| Crystal | Case | Theory | Remark | Nuclear quadrupole coupling constant C_Q of ⁷¹Ga [MHz] |
|---|---|---|---|---|
| InGaZnO4 (amorphous, quench rate = 3 K/ps) | Ga atom (bonded to 4 O at 1.80 to 1.94 Å), melt-quench model no. 2, without defects | LAK on r2SCAN geometries | such values missed their lab check; a learned potential made the glass | 18.7 |